DFT results

Within r2SCAN+rVV10, the reaction [C4H7O2]* + Mo(CO)6 → [C4H7O2]Mo(CO)5* + CO at a full inhibitor layer of butanoic acid (bound by nPrCOOH + OH* → C4H7O2* + H2O; 3.4 per nm²), less one molecule per cell, on a-SiO2 slab with 4.1 surface OH per nm² (1.45 nm² cell) (remark: an unconfirmed saddle; one patch of a glass that a learned potential made; the slab has a lower form) is found to have a Bader atomic charge of the O atom taking part in the reaction, at the transition state of -1.25 e, a Bader atomic charge of the Mo atom taking part in the reaction, at the transition state of 1.47 e and a Bader atomic charge of the C atom taking part in the reaction, at the transition state of 1.16 e.